Relaxed structures from a DFT study of Cl on Te's site at the Zn core of the 30° Shockley partial in ZnTe (F-43m)

They can include metastable forms and reference structures, such as a clean host or a free molecule. Learned potentials proposed many of the starting structures, and made any amorphous part.

The defect in the dipole's cell (ClTe287Zn288, charge -1), relaxed in r2SCAN:
576
Lattice="23.1802 -21.2111 1.0321 21.8721 21.2111 -1.1864 0 0 17.2967" pbc="T T T"
Te 11.877 10.111 -0.561
Zn 29.395 11.076 -0.538
Te 29.392 13.698 -0.496
Te 16.93 6.584 -0.39
Te 24.456 6.621 -0.361
Zn 19.426 7.47 -0.355
Zn 26.934 7.527 -0.425
Te 19.413 10.123 -0.38
Te 26.911 10.162 -0.44
Zn 14.386 10.988 -0.447
Zn 21.91 11.016 -0.38
Te 14.416 13.654 -0.432
Te 21.923 13.664 -0.351
Zn 16.929 14.534 -0.358
Zn 24.422 14.565 -0.386
Zn 24.521 3.981 -0.283
Te 24.46 17.208 -0.309
Zn 19.503 18.089 -0.259
Zn 22.228 0.439 -0.086
Zn 14.737 0.341 -0.001
Te 24.948 -3.974 0.122
Zn 19.901 -3.098 0.106
Zn 27.436 -3.082 0.115
Te 17.429 -3.986 0.17
Te 30.062 -7.482 0.292
Te 32.609 -3.868 0.282
Te 15.01 -7.518 0.354
Zn 32.573 -6.581 0.377
Zn 12.476 -3.081 0.353
Zn 10.02 -6.628 0.587
Te 10.003 -4.023 0.642
Zn 35.181 -2.998 0.705
Te 40.169 -4.024 0.754
Zn 5.091 -3.09 0.81
Te 42.821 -0.465 0.907
Te 5.179 -0.442 0.931
Te 35.135 -0.375 1.028
Zn 40.356 0.441 0.969
Zn 2.732 0.456 1.032
Te 40.541 3.088 1.19
Zn 5.513 3.97 1.28
Zn 35.597 4.043 1.365
Te 35.657 6.674 1.413
Te 33.117 3.205 1.541
Zn 8.105 7.463 1.486
Te 10.688 2.972 1.567
Zn 30.661 7.596 1.598
Te 30.649 10.215 1.61
Zn 13.171 3.896 1.72
Te 13.152 6.571 1.675
Te 28.195 6.656 1.733
Te 15.65 10.116 1.726
Zn 25.659 11.041 1.733
Zn 28.157 14.585 1.684
Zn 28.237 4.022 1.819
Te 20.702 6.605 1.817
Zn 15.653 7.452 1.759
Zn 23.19 7.496 1.802
Te 23.167 10.141 1.78
Zn 18.153 11 1.779
Te 18.175 13.655 1.805
Te 25.662 13.68 1.765
Zn 20.679 14.548 1.818
Cl 30.598 -0.2 1.885
Te 18.287 3.07 1.876
Te 25.785 3.095 1.889
Zn 20.767 3.957 1.896
Te 20.729 17.196 1.895
Zn 23.235 18.104 1.868
Zn 11.171 0.298 1.982
Te 23.491 -0.453 2.094
Zn 18.501 0.428 2.095
Zn 25.943 0.459 2.056
Te 16.054 -0.473 2.168
Te 26.151 -18.105 2.288
Zn 21.169 -17.218 2.318
Te 21.175 -3.982 2.277
Te 28.726 -3.944 2.342
Zn 16.169 -3.108 2.337
Zn 23.655 -3.096 2.263
Te 21.246 -14.571 2.394
Te 28.752 -14.578 2.408
Zn 23.751 -13.685 2.377
Te 23.776 -11.031 2.4
Zn 18.774 -10.151 2.435
Zn 26.281 -10.159 2.42
Te 18.751 -7.51 2.412
Te 26.272 -7.497 2.384
Zn 21.237 -6.627 2.365
Zn 28.774 -6.634 2.439
Zn 16.278 -13.67 2.485
Te 31.302 -11.069 2.509
Te 16.283 -11.035 2.514
Zn 13.758 -6.648 2.531
Te 13.719 -4.031 2.483
Zn 31.291 -3.561 2.474
Zn 32.977 0.688 2.522
Zn 33.81 -10.191 2.614
Te 33.826 -7.506 2.564
Zn 11.283 -10.145 2.679
Te 11.269 -7.525 2.722
Zn 36.349 -6.663 2.756
Te 36.417 -4.001 2.829
Zn 8.808 -3.101 2.848
Te 6.305 -3.997 2.947
Zn 38.946 -3.117 2.925
Te 8.86 -0.476 3.084
Te 39.09 -0.467 3.102
Zn 44.067 0.448 3.084
Zn 6.438 0.479 3.087
Te 1.476 -0.451 3.18
Zn 36.601 0.399 3.157
Te 6.774 3.108 3.447
Zn 39.297 3.985 3.36
Te 36.818 3.069 3.468
Zn 9.364 3.917 3.641
Zn 34.422 7.575 3.59
Zn 32.001 4.15 3.74
Te 9.351 6.588 3.673
Te 31.917 6.755 3.741
Zn 11.872 7.437 3.818
Te 11.881 10.12 3.767
Zn 29.396 11.074 3.791
Te 29.392 13.698 3.832
Te 14.508 3.048 3.938
Te 29.553 3.118 3.935
Te 16.933 6.593 3.939
Zn 26.937 7.527 3.902
Te 19.412 10.127 3.945
Te 26.911 10.162 3.887
Zn 14.389 10.992 3.88
Zn 21.91 11.019 3.945
Te 14.417 13.657 3.893
Zn 24.421 14.567 3.939
Zn 16.995 3.937 4.02
Zn 24.522 3.978 4.046
Te 24.457 6.62 3.965
Zn 19.428 7.476 3.973
Te 21.922 13.666 3.974
Zn 16.929 14.537 3.969
Te 24.459 17.209 4.013
Te 22.051 3.08 4.073
Zn 19.502 18.092 4.071
Te 27.231 -0.457 4.215
Zn 22.237 0.44 4.247
Zn 29.66 0.503 4.233
Te 12.355 -0.499 4.311
Te 19.778 -0.457 4.269
Zn 14.789 0.42 4.319
Te 24.937 -3.979 4.44
Zn 19.908 -3.099 4.432
Te 22.398 -18.113 4.469
Zn 24.916 -17.22 4.457
Te 24.994 -14.566 4.535
Te 22.501 -7.507 4.531
Zn 24.995 -6.632 4.537
Te 17.439 -3.993 4.499
Zn 27.424 -3.095 4.501
Te 17.507 -14.58 4.627
Zn 20.002 -13.688 4.564
Zn 27.514 -13.699 4.572
Te 20.021 -11.04 4.591
Te 27.538 -11.035 4.588
Zn 22.517 -10.157 4.561
Te 30.065 -7.501 4.615
Zn 17.494 -6.628 4.578
Zn 12.457 -3.108 4.636
Zn 15.038 -10.152 4.689
Zn 30.056 -10.182 4.665
Te 15.016 -7.526 4.682
Zn 32.587 -6.637 4.727
Te 32.652 -3.944 4.675
Te 12.541 -11.013 4.821
Zn 10.023 -6.645 4.908
Zn 33.091 0.635 4.879
Te 10.004 -4.033 4.981
Zn 35.24 -3.072 5.004
Te 40.168 -4.02 5.087
Zn 5.091 -3.091 5.129
Te 42.814 -0.462 5.235
Te 5.184 -0.443 5.24
Zn 40.343 0.44 5.286
Zn 2.737 0.457 5.349
Te 35.449 -0.465 5.383
Zn 10.043 0.299 5.407
Te 40.534 3.088 5.505
Zn 5.527 3.965 5.621
Zn 35.629 4.047 5.64
Te 35.668 6.675 5.722
Te 10.584 2.964 5.809
Zn 8.113 7.444 5.845
Te 33.18 3.159 5.856
Zn 30.665 7.586 5.92
Te 30.651 10.207 5.939
Te 13.125 6.519 6.001
Te 28.204 6.63 6.046
Zn 28.147 14.579 6.011
Zn 13.133 3.814 6.053
Zn 28.269 3.987 6.09
Te 20.704 6.606 6.141
Zn 15.626 7.428 6.085
Zn 23.191 7.495 6.125
Te 15.64 10.098 6.052
Te 23.165 10.139 6.104
Zn 18.143 10.991 6.104
Zn 25.656 11.037 6.057
Te 18.171 13.648 6.13
Te 25.655 13.674 6.09
Zn 20.676 14.546 6.143
Te 18.294 3.07 6.205
Te 25.802 3.084 6.204
Zn 20.773 3.958 6.222
Te 20.731 17.196 6.222
Zn 23.239 18.105 6.193
Te 31.048 -0.413 6.323
Te 23.515 -0.453 6.419
Zn 18.506 0.426 6.412
Zn 25.982 0.446 6.379
Te 16.058 -0.467 6.484
Te 26.159 -18.105 6.611
Zn 21.163 -17.221 6.638
Te 21.178 -3.981 6.604
Zn 16.157 -3.107 6.647
Zn 23.659 -3.097 6.589
Te 21.243 -14.573 6.716
Te 28.756 -14.583 6.739
Zn 23.748 -13.688 6.699
Te 23.772 -11.034 6.722
Zn 26.276 -10.161 6.742
Te 18.752 -7.509 6.74
Te 26.27 -7.503 6.706
Zn 21.239 -6.626 6.69
Te 28.731 -3.978 6.66
Zn 31.208 -3.04 6.691
Zn 16.288 -13.669 6.802
Te 31.302 -11.082 6.846
Te 16.287 -11.035 6.839
Zn 18.777 -10.149 6.76
Zn 13.755 -6.632 6.845
Zn 28.775 -6.641 6.757
Te 13.704 -4.015 6.799
Zn 33.808 -10.203 6.949
Te 33.834 -7.525 6.91
Zn 11.283 -10.143 7.001
Te 11.269 -7.523 7.05
Zn 36.356 -6.68 7.091
Te 36.415 -4.021 7.183
Zn 8.768 -3.064 7.152
Te 6.287 -4.009 7.272
Zn 38.941 -3.128 7.263
Zn 6.475 0.39 7.409
Zn 44.072 0.448 7.407
Te 1.484 -0.45 7.502
Te 8.87 -0.51 7.544
Te 39.131 -0.473 7.465
Zn 36.693 0.491 7.51
Zn 39.336 4.001 7.687
Te 6.758 3.055 7.784
Te 36.841 3.122 7.79
Zn 34.426 7.561 7.897
Zn 9.349 3.785 7.986
Zn 31.938 4.078 7.988
Te 9.359 6.507 8.015
Te 31.93 6.7 8.052
Zn 11.86 7.421 8.14
Te 11.878 10.105 8.095
Zn 29.395 11.071 8.113
Zn 26.942 7.512 8.211
Te 26.913 10.151 8.206
Zn 14.387 10.98 8.207
Te 14.418 13.646 8.228
Te 29.392 13.694 8.155
Te 14.491 3.009 8.265
Te 29.513 3.11 8.271
Zn 16.967 3.924 8.335
Te 16.928 6.584 8.26
Te 24.459 6.615 8.285
Zn 19.423 7.471 8.293
Te 19.41 10.124 8.269
Zn 21.907 11.018 8.268
Te 21.921 13.665 8.299
Zn 16.929 14.529 8.297
Zn 24.419 14.567 8.263
Te 24.459 17.21 8.341
Zn 29.715 0.478 8.443
Te 22.059 3.078 8.394
Zn 24.532 3.973 8.356
Zn 19.506 18.088 8.398
Te 12.338 -0.553 8.505
Te 19.777 -0.455 8.593
Te 27.26 -0.452 8.557
Zn 14.735 0.341 8.647
Zn 22.242 0.436 8.565
Te 22.396 -18.112 8.79
Zn 24.915 -17.22 8.776
Te 17.429 -3.987 8.818
Te 24.942 -3.978 8.766
Zn 19.901 -3.098 8.754
Zn 27.433 -3.097 8.791
Te 24.991 -14.566 8.857
Zn 20.013 -13.682 8.888
Zn 27.508 -13.693 8.893
Te 20.026 -11.036 8.916
Te 27.537 -11.031 8.91
Zn 22.522 -10.154 8.885
Te 22.504 -7.505 8.855
Te 30.06 -7.492 8.937
Zn 17.489 -6.624 8.902
Zn 24.999 -6.63 8.858
Te 32.579 -3.895 8.912
Te 17.517 -14.569 8.951
Zn 15.034 -10.15 9.009
Zn 30.052 -10.166 8.985
Te 15.009 -7.522 9.001
Zn 32.566 -6.584 9.027
Zn 12.475 -3.082 9.002
Te 12.539 -11.025 9.141
Zn 10.019 -6.631 9.236
Te 10.002 -4.025 9.29
Zn 35.123 -3.131 9.322
Te 40.171 -4.027 9.419
Zn 5.089 -3.088 9.459
Te 35.384 -0.458 9.647
Te 42.834 -0.466 9.57
Te 5.176 -0.44 9.581
Zn 40.375 0.445 9.634
Zn 2.728 0.457 9.683
Te 40.547 3.092 9.837
Zn 5.511 3.97 9.929
Zn 35.691 4.084 9.977
Te 35.673 6.7 10.05
Zn 8.104 7.464 10.135
Zn 33.181 0.731 10.159
Te 10.687 2.972 10.216
Te 33.177 3.287 10.204
Zn 30.671 7.568 10.224
Te 13.151 6.57 10.327
Te 30.655 10.192 10.254
Zn 28.156 14.586 10.33
Zn 13.17 3.895 10.37
Zn 28.248 4.004 10.42
Te 28.202 6.639 10.371
Zn 15.652 7.451 10.41
Zn 23.19 7.495 10.443
Te 15.65 10.115 10.381
Te 23.166 10.14 10.425
Zn 18.152 10.998 10.43
Zn 25.658 11.039 10.373
Te 25.661 13.678 10.41
Te 18.287 3.068 10.522
Te 25.793 3.086 10.529
Zn 20.768 3.956 10.537
Te 20.701 6.604 10.462
Te 18.175 13.653 10.459
Zn 20.679 14.546 10.469
Zn 23.236 18.105 10.519
Zn 11.169 0.298 10.63
Te 20.73 17.195 10.55
Te 23.517 -0.452 10.741
Te 30.966 -0.434 10.715
Zn 18.502 0.426 10.739
Zn 25.984 0.449 10.697
Te 16.054 -0.475 10.814
Te 26.148 -18.104 10.937
Te 21.177 -3.98 10.925
Zn 23.658 -3.097 10.909
Zn 21.177 -17.217 10.967
Te 21.248 -14.57 11.042
Zn 23.753 -13.685 11.025
Te 23.775 -11.032 11.047
Te 26.273 -7.499 11.03
Zn 21.24 -6.624 11.012
Te 28.742 -3.966 10.979
Zn 16.169 -3.11 10.985
Zn 31.253 -3.097 11.031
Te 28.751 -14.578 11.056
Zn 16.301 -13.657 11.126
Zn 26.28 -10.158 11.067
Zn 18.78 -10.145 11.082
Te 18.753 -7.506 11.06
Zn 28.777 -6.632 11.082
Te 13.718 -4.034 11.131
Te 31.3 -11.069 11.159
Te 16.288 -11.027 11.161
Te 33.819 -7.5 11.216
Zn 13.757 -6.651 11.178
Zn 11.284 -10.153 11.321
Zn 33.806 -10.186 11.265
Te 11.269 -7.533 11.369
Zn 36.343 -6.668 11.412
Te 36.389 -4.001 11.493
Zn 8.809 -3.101 11.495
Te 6.305 -3.997 11.595
Zn 38.926 -3.129 11.58
Te 8.86 -0.476 11.732
Zn 44.07 0.45 11.748
Zn 6.438 0.48 11.735
Te 1.477 -0.451 11.835
Te 39.093 -0.469 11.777
Zn 36.656 0.495 11.834
Zn 39.344 4.003 12.016
Te 6.775 3.109 12.095
Te 36.839 3.122 12.127
Zn 34.431 7.569 12.237
Zn 9.365 3.919 12.29
Te 9.351 6.591 12.322
Zn 31.898 4.12 12.389
Te 31.924 6.729 12.386
Te 11.879 10.127 12.418
Zn 29.397 11.071 12.428
Zn 11.871 7.441 12.468
Zn 26.933 7.528 12.531
Te 26.911 10.163 12.527
Zn 14.387 10.997 12.533
Te 29.392 13.695 12.475
Te 14.509 3.047 12.586
Te 29.492 3.124 12.607
Te 16.934 6.591 12.587
Te 24.456 6.62 12.606
Zn 19.43 7.473 12.619
Te 19.415 10.125 12.593
Zn 21.912 11.016 12.592
Te 14.412 13.664 12.551
Te 21.925 13.663 12.622
Zn 16.926 14.536 12.62
Zn 24.424 14.565 12.585
Te 22.049 3.079 12.715
Zn 16.996 3.936 12.667
Zn 24.518 3.979 12.677
Te 24.462 17.207 12.661
Zn 19.498 18.091 12.722
Te 19.779 -0.458 12.913
Te 27.247 -0.449 12.891
Zn 22.239 0.438 12.882
Zn 29.687 0.505 12.868
Te 12.356 -0.501 12.958
Zn 14.789 0.419 12.965
Te 22.399 -18.111 13.122
Zn 24.918 -17.218 13.108
Te 17.44 -3.993 13.147
Te 24.94 -3.976 13.088
Zn 19.909 -3.1 13.08
Zn 27.43 -3.097 13.103
Te 24.995 -14.564 13.184
Zn 20.014 -13.68 13.213
Zn 27.514 -13.697 13.221
Te 20.024 -11.034 13.24
Te 27.538 -11.034 13.236
Zn 22.521 -10.153 13.209
Te 22.503 -7.503 13.179
Zn 17.494 -6.629 13.227
Zn 24.998 -6.628 13.18
Te 17.516 -14.567 13.277
Zn 15.038 -10.154 13.337
Zn 30.056 -10.178 13.314
Te 15.015 -7.528 13.331
Te 30.059 -7.499 13.262
Te 32.577 -3.9 13.266
Zn 12.458 -3.11 13.283
Zn 32.564 -6.593 13.353
Te 12.539 -11.019 13.469
Zn 10.024 -6.648 13.554
Te 10.004 -4.035 13.628
Te 40.16 -4.019 13.739
Zn 35.122 -3.122 13.654
Zn 5.093 -3.09 13.777
Te 42.803 -0.462 13.894
Te 5.188 -0.443 13.889
Te 35.362 -0.451 13.98
Zn 40.333 0.445 13.968
Zn 2.742 0.459 14
Zn 10.045 0.299 14.054
Te 40.537 3.091 14.169
Zn 5.53 3.968 14.27
Zn 35.689 4.08 14.329
Te 35.673 6.698 14.383
Te 10.586 2.965 14.457
Zn 8.114 7.449 14.494
Zn 33.177 0.744 14.569
Te 33.169 3.3 14.55
Te 13.127 6.52 14.649
Zn 30.659 7.594 14.56
Te 30.651 10.213 14.578
Zn 13.135 3.815 14.701
Zn 28.217 4.037 14.748
Te 28.19 6.665 14.692
Zn 15.628 7.428 14.733
Te 15.642 10.099 14.699
Zn 25.658 11.036 14.702
Te 25.657 13.673 14.736
Zn 28.148 14.578 14.655
Te 20.706 6.605 14.788
Zn 23.193 7.495 14.77
Te 23.167 10.138 14.751
Zn 18.146 10.989 14.752
Te 18.174 13.647 14.777
Zn 20.679 14.543 14.79
Zn 23.241 18.104 14.839
Te 18.295 3.069 14.852
Te 25.775 3.093 14.851
Zn 20.774 3.957 14.867
Te 20.734 17.193 14.867
Zn 25.956 0.456 15.02
Te 16.058 -0.467 15.13
Te 23.499 -0.453 15.065
Te 30.957 -0.422 15.1
Zn 18.506 0.426 15.056
Zn 23.662 -3.097 15.236
Te 26.162 -18.103 15.261
Zn 21.169 -17.218 15.294
Zn 23.75 -13.686 15.349
Zn 21.241 -6.625 15.338
Te 21.18 -3.98 15.253
Te 28.73 -3.971 15.296
Zn 16.157 -3.107 15.296
Te 21.244 -14.57 15.367
Te 28.758 -14.58 15.388
Te 23.773 -11.032 15.371
Zn 26.278 -10.158 15.39
Zn 18.781 -10.146 15.409
Te 18.754 -7.506 15.388
Te 26.27 -7.499 15.354
Zn 28.775 -6.639 15.404
Te 13.704 -4.015 15.447
Zn 31.223 -3.093 15.37
Zn 16.301 -13.658 15.457
Te 31.303 -11.075 15.495
Te 16.289 -11.028 15.489
Te 33.822 -7.497 15.542
Zn 13.755 -6.632 15.494
Zn 33.805 -10.183 15.594
Zn 11.284 -10.142 15.65
Te 11.27 -7.522 15.698
Zn 36.343 -6.65 15.74
Te 36.38 -3.983 15.83
Zn 8.769 -3.064 15.799
Te 6.289 -4.009 15.919
Zn 38.919 -3.12 15.905
Te 1.487 -0.451 16.149
Te 39.052 -0.464 16.111
Zn 6.479 0.391 16.058
Zn 44.077 0.448 16.057
Te 8.873 -0.51 16.192
Zn 36.587 0.465 16.262
Zn 39.319 3.996 16.347
Te 6.761 3.056 16.432
Te 36.822 3.109 16.473
Zn 9.352 3.786 16.634
Zn 34.428 7.573 16.573
Te 9.361 6.509 16.663
Te 31.916 6.755 16.708
Zn 31.907 4.151 16.753
Zn 11.861 7.425 16.785
Te 14.493 3.009 16.913
Te 29.471 3.192 16.92
Te 22.052 3.08 17.045
Zn 16.969 3.924 16.983
Zn 29.6 0.599 17.144
Te 12.34 -0.552 17.154
Te 19.767 -0.456 17.24
Te 27.212 -0.44 17.21
Te 22.4 -18.112 17.442
Zn 24.918 -17.218 17.426
Te 24.993 -14.563 17.507
Zn 20.008 -13.683 17.54
Zn 27.51 -13.691 17.542
Zn 22.521 -10.154 17.534
Te 22.506 -7.504 17.504
Zn 25.001 -6.628 17.506
Te 17.511 -14.572 17.606
Te 20.025 -11.037 17.565
Te 27.539 -11.027 17.559
Zn 30.053 -10.161 17.635
Zn 17.49 -6.622 17.551
Zn 15.036 -10.146 17.662
Te 12.54 -11.015 17.793
